rev-vdW-DF2 predicts that the reaction Ir(hfac)(CO)2* → Ir(hfac)(CO)* + CO* on Ir(111) precovered with 5.6 CO per nm² (1.61 nm² cell, hfac: hexafluoroacetylacetonate) has an Ir-C separation at the saddle point for the dissociating bond of 2.83 Å, a magnitude of the imaginary vibrational wavenumber at the saddle point, slab kept rigid of 127 1/cm, a q_Bader(ads) at the TS of -0.64 e and a ZPE correction to the forward barrier of -0.01 eV.
DFT (r2SCAN) predicts that an isolated [100] wire in vacuum, 0.76 nm in diameter, of ScAl (Pm-3m) (periodic Al4Sc4 cell of 8 atoms, current parallel to the wire, at 300 K) (remark: not checked against measurements; magnetic here, unlike the bulk, perhaps spuriously; a lower magnetic state may have been missed) has a G_ball (ΔEF = -0.2 eV) of 2.70 G₀, a G_ball (ΔEF = -0.1 eV) of 1.27 G₀, a G_ball (ΔEF = +0.1 eV) of 3.08 G₀ and a G_ball (ΔEF = +0.2 eV) of 3.20 G₀.
hybrid DFT (HSE06) predicts that interstitial H in θ-Al2O3 (C2/m) (net spin 0 μB at charge +1 and 1 μB at charge 0) (remark: one charge is never the lowest (negative U); such barriers missed their lab check, and real ones can be far lower) has a classical hole capture barrier at charge 0 from the configuration coordinate diagram of 0.15 eV.
r2SCAN+rVV10 gives the etch step (*Ge)2(*GeH)Ge(OH) + H2O(g) + NH3(g) → (*Ge)(*GeH)Ge(OH)2 + *GeH + NH3(g) (H2O breaking the Ge-Ge back bond, with NH3 as the proton's relay) on H-terminated Ge(100)-(2×1) (one H per dimer atom) (cell area 1.28 nm²) (remark: its k-points omit Γ, so the gap may be too wide) a slab LUMO energy vs. vacuum after reaction, with any gas-phase product removed of -3.67 eV.
hybrid DFT (HSE06) gives Ca on the Al site paired with Ca on the Al site (Ca_Al–Ca_Al) in aluminum nitride (charge -1, spin 1/2, about Cs symmetry, nucleus: N with 4 Al at 1.88 to 1.91 Å, 2.89 Å from the atom with the most spin, mean of 2 alike) a smallest-magnitude principal value of the ¹⁴N hyperfine tensor of 0.05 MHz, a ¹⁴N HFC principal value Aii (second largest in magnitude) of 0.07 MHz, a largest-magnitude principal component of the nitrogen-14 hyperfine interaction of 3.31 MHz and a core spin-polarisation contribution to the ¹⁴N Fermi contact term of -0.90 MHz.
r2SCAN on r2SCAN+rVV10 geometries predicts that intact adsorbed pyrrole on adsorbate-free cubic-phase TaN(100) with structural distortion (adsorbed at an areal density of 0.65/nm²) (remark: the thin slab distorts; the surface is metastable, as it has a lower form) has a work function after adsorption of 3.03 eV.
DFT (r2SCAN) predicts that antisite B on the N sublattice paired with antisite B on the N sublattice (B_N–B_N) in hexagonal boron nitride (-2 charge state, lattice parameters fixed at experimental values) has a Bader effective charge of an individual N atom at a distance of 2.6 Å from the defect center of -2.26 e, a Bader effective charge of an individual B atom at a distance of 3.2 Å from the defect center of 2.22 e, a Bader effective charge of an individual N atom at a distance of 3.3 Å from the defect center of -2.23 e, a mean Bader charge on 3 N atoms at 3.4 Å from the defect centre of -2.24 e and a mean Bader charge on 2 N atoms at 3.7 Å from the defect centre of -2.21 e.
r2SCAN on HSE06 geometries predicts that C on the Si site paired with Ti on the Si site (C_Si–Ti_Si) in beta-silicon nitride (charge +1, spin 1/2, about C1 symmetry, nucleus: N with 2 Si at 1.72 Å and 1 Ti at 1.88 Å, 2.77 Å from the atom with the most spin) (remark: in a test radical the isotropic part was over 25% off the all-electron value) has an isotropic ¹⁴N hfcc of 9.28 MHz and a dipolar hyperfine coupling T of ¹⁴N (A∥ = A_iso + 2T) of 4.78 MHz.
TASK gives interstitial H near the SiO2/Si(110) interface (distance to interface 1 = 4.4 Å, in a-SiO2, CN(O) = 1 at q = +1, CN(Si) = 1 at q = -1) (remark: one site in one model; one charge is only metastable; its rebonding leaves an atom further out short of a bond; its depth differs with its charge; the same calculation in HSE06 missed its lab check) a +1/-1 trap level above the silicon valence band edge of -0.10 eV.
G0W0@ωB97X-D3(BJ)//ωB97X-D3(BJ) gives gaseous InHBr (name: bromohydridoindium) (remark: not checked against measurements) a vertical ionization energy from occupied level 1 (counted from the HOMO, degenerate levels as one) of 8.3 eV, a vertical ionization energy from occupied level 2 (counted from the HOMO, degenerate levels as one) of 10.5 eV, a vertical ionization energy from occupied level 3 (counted from the HOMO, degenerate levels as one) of 10.8 eV, a vertical ionization energy from occupied level 4 (counted from the HOMO, degenerate levels as one) of 11.6 eV, a vertical ionization energy from occupied level 5 (counted from the HOMO, degenerate levels as one) of 13.7 eV and a vertical ionization energy from occupied level 6 (counted from the HOMO, degenerate levels as one) of 14.4 eV.
r2SCAN+rVV10//rev-vdW-DF2 gives the surface reaction CH3CH2OH_ads → CH2CH2OH_ads + H_ads on Mo(110) with 10.7 × 10¹⁴ cm⁻² of preadsorbed O (supercell area of 1.12 nm²) (remark: the same calculation in rev-vdW-DF2 missed its lab check on clean surfaces' barriers; the layer has a lower arrangement that the search missed; the layer rearranges into a higher form than its reference, and a lower one may exist; any barrier to entering the layer is left out) a transition-state energy referenced to the vapour-phase reactant of -0.29 eV.
DFT (r2SCAN) predicts that an N vacancy with added 2 H near the interface of Al2O3 on GaN(0001) (0.9 Å into the GaN from interface 2, the N face, (000-1), of GaN against Al2O3) (remark: one site in one model; includes a wider rearrangement of the stack; the defect moves or rebonds away from this site; an unsure charge correction; the passivant doesn't stay bonded at the defect; not checked against measurements) has an Eb relative to 2 isolated H atoms (Eb > 0 if bound), EF at the valence band maximum of GaN of 5.88 eV.
DFT (r2SCAN) gives antisite As on the Ga sublattice paired with Si on the Ga site (As_Ga–Si_Ga) in gallium arsenide (charge +1, atom: Si with 4 As at 2.32 to 2.40 Å, part of the defect) a net Bader charge on Si in the ground state of 1.28 e.
harmonic transition-state theory on r2SCAN+rVV10//rev-vdW-DF2 gives Mo(CO)5* → Mo(CO)4* + CO* on Si-terminated Mo5Si3(110) (remark: the same calculation in rev-vdW-DF2 missed its lab check on barriers; a ligand is bound by another atom than usual) a 200 °C forward rate constant, log10(k/s⁻¹) of 4.5, a 300 °C forward rate constant, log10(k/s⁻¹) of 6.1 and a 400 °C forward rate constant, log10(k/s⁻¹) of 7.1.
rev-vdW-DF2 predicts that the reaction Sc(N(CH3)2)3* → Sc(CH3NCH2)(N(CH3)2)2* + H* on Al/Sc-terminated Al3Sc(111) precovered with 3.4 CH3CH(CH2)CH3 per nm² (supercell area of 2.03 nm²) (remark: this method missed its lab check on clean surfaces' barriers) has a barrier height from the adsorbed reactant to the transition state of 1.51 eV and a transition-state energy referenced to the vapour-phase reactant of 0.70 eV.
rev-vdW-DF2 predicts that a bilayer of SnSSe (S-Sn-Se from the bottom) on PtSe2 in AbC BcA stacking (sites lettered from the bottom, anions in capitals, strained to a common lattice) (remark: not checked against measurements) has a VBM energy with the top-side vacuum level set to zero of -5.572 eV and a CBM energy referenced to the top-surface vacuum level of -5.298 eV.
r2SCAN + defect scattering theory gives interstitial O next to a vacancy of Al in Al5Mo (R-3c) (vacancy on the 18e Al site) (remark: not checked against measurements) an isotropic average of the dilute-limit defect resistivity per at.% of 31.2 μΩ cm per at.%, a dρ_0,a/dc (c → 0) of 34.8 μΩ cm per at.% and a c-axis residual resistivity per atomic percent in the dilute limit of 24.1 μΩ cm per at.%.
PBEsol on r2SCAN geometries gives Mn diffusing by the vacancy mechanism in molybdenum monocarbide (P-6m2) (substitutional on the C site, paired with V_C) (remark: not checked against measurements; activation energies built on it missed their lab check) an Em in the (001) plane of 2.42 eV, an Em (3D), upper bound of 4.53 eV and an E_saddle,max (solute hops) − E_min (solute–vacancy pair) of 1.87 eV.
r2SCAN+rVV10 predicts that a bilayer of GaSe-type Ga2SeTe (Te-Ga-Ga-Se from the bottom) on GaSe-type Ga2SeTe (Se-Ga-Ga-Te from the bottom) sliding from AbbA BccB to AbbA CaaC stacking (sites lettered from the bottom, anions in capitals) (remark: not checked against measurements) has an interlayer sliding barrier per unit area of 1.149 meV/Å², a second-order 2D elastic constant C11 of a single sheet of 72.2 N/m and a second-order 2D elastic constant C12 of a single sheet of 17.4 N/m.
RPBE on r2SCAN geometries predicts that La on the Ni site (La_Ni) in nickel disilicide (Fm-3m) (rich limits from the elemental reference phases or the onset of spontaneous vacancy formation, neglecting secondary compound phases) (remark: not checked against measurements) has a solution energy of La under Ni-rich conditions, relative to bulk La of 5.02 eV and a solution energy of La under Si-rich conditions, relative to bulk La of 4.08 eV.
DFT (r2SCAN) predicts that an O atom (bonded to 2 In, 1 Ga and 1 Zn; 2.85 Å from the defect) at an O vacancy holding two H (charge 0; as two H on metals; the missing O was bonded to 2 In and 2 Zn; nearest metals In at 2.0 Å, Zn at 2.1 Å, Zn at 2.2 Å, In at 2.9 Å and Ga at 3.1 Å) in amorphous In-Ga-Zn oxide (In:Ga:Zn = 1:1:4) (remark: not checked against measurements; a learned potential made the glass; with the core hole its sign may differ) has an initial-state chemical shift of the O 1s binding energy from its mean in the defect-free film of 0.07 eV and an O 1s binding energy shift in the initial-state approximation, relative to the same atom without the defect of 0.06 eV.
r2SCAN+rVV10 gives the reaction Hf(SCH3)4* → Hf vacancy + Hf(SCH3)4(g) at a top Hf atom (originally bonded to 4 O and 3 Cl) on chlorinated monoclinic HfO2(-111), with 9.2 Cl per nm² (1.31 nm² cell) (remark: not checked against measurements; includes the strain of a crowded layer; may include a rearrangement of the surface) a desorption energy of the volatile etch product of 2.96 eV.
DFT (r2SCAN) predicts that O-segregated Cu(111)/W(110) coincidence interface (area per solute 1.11 nm², surface cell ratio 10:8, relative rotation 5.3°, residual W strain -0.3% / -2.3%) (remark: not checked against measurements; an idealized interface, with no sites tried inside the W; the conductor would break within itself first) has a free-surface segregation energy from an interstitial site in bulk Cu (negative if bound), solute on the Cu fracture surface of -1.91 eV.
RPBE at r2SCAN's lattice predicts that B on the Si site paired with antisite Si on the Hf sublattice (B_Si–Si_Hf) in zircon-type hafnium silicate (charge -2, Cs symmetry, local vibrational mode: the highest of 3, in a phonon gap) (remark: its lab check passed, but had no case like this) has a harmonic frequency ω of 826 1/cm.